Computed values

formula, space group, case, method, remark, result
Pb3ZrNb2O9, P4/mmm, -, LAK, -, mean density of states in a window of roughly ±0.4 eV centred on EF 0.292 states/eV per atom
Ge2Si5C5, Cm, +1.12% shear strain between [010] and [100], rVV10, -, mean density of states in a window of roughly ±0.4 eV centred on EF 0.140 states/eV per atom; strain-induced change in total energy 0.023 meV per atom; τ 0.044 GPa
W5Mo3N8, Cm, -, revPBE, -, mean density of states in a window of roughly ±0.4 eV centred on EF 0.396 states/eV per atom
PbSi6C7, R3m, -0.5% biaxial strain in the (0001) plane, RPBE, -, mean density of states in a window of roughly ±0.4 eV centred on EF 0.034 states/eV per atom
Ga7NSb6, R3m, -, PBE, -, mean density of states in a window of roughly ±0.4 eV centred on EF 0.151 states/eV per atom
Pd5Co4Fe3, Pmmm, -, LDA, -, mean density of states in a window of roughly ±0.4 eV centred on EF 0.964 states/eV per atom; spin polarization near EF -63.78 %; highest spin magnetic moment among all atomic sites 3.011 μ_B
WMoB4, P-3m1, P-3m1 order with 0% unlike pairs, PBEsol, -, mean density of states in a window of roughly ±0.4 eV centred on EF 0.285 states/eV per atom; total energy minus that of the P-3m1 configuration in which 14% of pairs are unlike 1.908 meV per atom
Al6Zr3Hf3C10, P3m1, "(11-20) biaxial strain, ε = +3%", PBE, -, mean density of states in a window of roughly ±0.4 eV centred on EF 0.096 states/eV per atom; strain-induced change in total energy 27.59 meV per atom; average in-plane stress (tensile positive) 11.63 GPa
MnPBr, Pca21, no spin, r2SCAN, doubtful, mean density of states in a window of roughly ±0.4 eV centred on EF 1.208 states/eV per atom
W4ZnCdO10, Amm2, -, r2SCAN, -, mean density of states in a window of roughly ±0.4 eV centred on EF 0.256 states/eV per atom
Mo2SbTe3, P3m1, -, r2SCAN+rVV10, -, mean density of states in a window of roughly ±0.4 eV centred on EF 0.701 states/eV per atom
Co6Cu, Cmcm, -, LDA, -, mean density of states in a window of roughly ±0.4 eV centred on EF 1.137 states/eV per atom; spin polarization near EF -61.58 %; highest spin magnetic moment among all atomic sites 1.579 μ_B
Ti3C2Al, P6_3/mmc, -, PBEsol, -, mean density of states in a window of roughly ±0.4 eV centred on EF 0.321 states/eV per atom
Sn3Ag12Sb, Pmm2, -1.5% [100] uniaxial strain, PBEsol, doubtful, mean density of states in a window of roughly ±0.4 eV centred on EF 0.246 states/eV per atom
NbHfO4, Pc, using the HfVO4 cell parameters, PBEsol, -, mean density of states in a window of roughly ±0.4 eV centred on EF 0.394 states/eV per atom
ZrHfSi4, Pmma, "(010) biaxial strain, ε = -0.5%", PBE, -, mean density of states in a window of roughly ±0.4 eV centred on EF 0.252 states/eV per atom; strain-induced change in total energy 0.621 meV per atom; average in-plane stress (tensile positive) -1.207 GPa
Ga4PbTe7, P-3m1, "(0001) biaxial strain, ε = -3%", PBE+D3(BJ), -, mean density of states in a window of roughly ±0.4 eV centred on EF 0.429 states/eV per atom; strain-induced change in total energy 11.42 meV per atom; average in-plane stress (tensile positive) -2.074 GPa
VTi2WO8, C2/m, "(010) biaxial strain, ε = -0.5%", PBE, -, mean density of states in a window of roughly ±0.4 eV centred on EF 0.464 states/eV per atom; spin polarization near EF 50.63 %; highest spin magnetic moment among all atomic sites 1.760 μ_B; strain-induced change in total energy 0.708 meV per atom; average in-plane stress (tensile positive) -1.821 GPa
klockmannite cupric selenide, P6_3/mmc, +2% [0001] uniaxial strain, PBEsol, -, mean density of states in a window of roughly ±0.4 eV centred on EF 0.324 states/eV per atom; strain-induced change in total energy 2.979 meV per atom; longitudinal stress in uniaxial tension (+) or compression (−) 2.480 GPa
VTiO4, Pmn2_1, -, PBEsol, -, mean density of states in a window of roughly ±0.4 eV centred on EF 0.310 states/eV per atom; spin polarization near EF 90.15 %; highest spin magnetic moment among all atomic sites 0.768 μ_B
ReMo3S8, P-6m2, "(0001) biaxial strain, ε = -3%", PBE+D3(BJ), -, mean density of states in a window of roughly ±0.4 eV centred on EF 0.209 states/eV per atom; strain-induced change in total energy 21.98 meV per atom; average in-plane stress (tensile positive) -7.266 GPa
NbTaB2, P2_1/m, "P21/m ordering, 40% unlike pairs", PBE, -, mean density of states in a window of roughly ±0.4 eV centred on EF 0.218 states/eV per atom
NbV2TiO8, Pm, -, r2SCAN, -, mean density of states in a window of roughly ±0.4 eV centred on EF 0.238 states/eV per atom; spin polarization near EF 75.38 %; highest spin magnetic moment among all atomic sites 1.431 μ_B
TiTa5C6, C2/m, "(001) biaxial strain, ε = +1.5%", PBEsol, -, mean density of states in a window of roughly ±0.4 eV centred on EF 0.319 states/eV per atom; strain-induced change in total energy 9.395 meV per atom; average in-plane stress (tensile positive) 9.227 GPa